[HISS] Ti3Co2Ir3 in P-62m, -1.2% uniaxial strain along [0001]: density of states within about 0.2 eV of the Fermi energy = 0.623 states/eV per atom, strain energy = 2.043 meV atom⁻¹, uniaxial stress (tension positive) = -4.018 GPa
[PET-OMat-S (machine-learned potential)] Ga3Rh2Ir in P4/mmm, #123: isotropic shear modulus μ (Hill approximation) = 56.82 GPa, E_Hill = 154.8 GPa, C11 = 251.4 GPa, C12 = 150.8 GPa, C13 = 162.5 GPa, C33 = 232.1 GPa
[WC] Ir6MoZr in P4/mmm, #123: density of states within about 0.2 eV of the Fermi energy = 0.429 states/eV per atom
[PET-OMat-S (machine-learned potential)] In2ZnY3 in P4/mmm, #123: frequency of the highest optical mode at Γ in the computed cell = 181.2 cm-1